Computed values

We ran PBEsol + a Boltzmann size-effect model on Au2ScAl (#225) (averaged over orientations, single crystal with fully diffuse surfaces) (remark: not checked against measurements; its bulk resistivity comes from a calculation that missed its lab check; the phonons aren't converged; the lattice has imaginary phonons at 295 K in one or more functionals) and found that its thin-film resistivity at 295 K (5 nm thick) is 49.8 μΩ cm, its thin-film resistivity at 295 K (10 nm thick) is 44.2 μΩ cm, its thin-film resistivity at 295 K (20 nm thick) is 41.5 μΩ cm and its thin-film resistivity at 295 K (50 nm thick) is 40.1 μΩ cm.
When V2B3 (#63) ((001) top surface, current along [100], single crystal with fully diffuse surfaces) is calculated with r2SCAN + a Boltzmann size-effect model (remark: not checked against measurements; its bulk resistivity comes from a calculation that missed its lab check), the thin-film resistivity at 295 K (5 nm thick) is 26.9 μΩ cm, the thin-film resistivity at 295 K (10 nm thick) is 19.8 μΩ cm and the thin-film resistivity at 295 K (20 nm thick) is 16.1 μΩ cm.
When nickeline (NiAs) (P63/mmc) ((0001) top surface, current along [11-20], single crystal with fully diffuse surfaces) is calculated with r2SCAN + a Boltzmann size-effect model (remark: not checked against measurements; its bulk resistivity comes from a calculation that missed its lab check; the lattice has imaginary phonons at 295 K in one or more functionals), the thin-film resistivity at 295 K (5 nm thick) is 28.4 μΩ cm, the thin-film resistivity at 295 K (10 nm thick) is 21.4 μΩ cm and the thin-film resistivity at 295 K (20 nm thick) is 18.0 μΩ cm.
When ZrIr (#63) ((101) top surface, current along [10-1], single crystal with fully diffuse surfaces) is calculated with r2SCAN + a Boltzmann size-effect model (remark: not checked against measurements; its bulk resistivity comes from a calculation that missed its lab check), the thin-film resistivity at 295 K (5 nm thick) is 31.9 μΩ cm, the thin-film resistivity at 295 K (10 nm thick) is 22.6 μΩ cm and the thin-film resistivity at 295 K (20 nm thick) is 17.3 μΩ cm.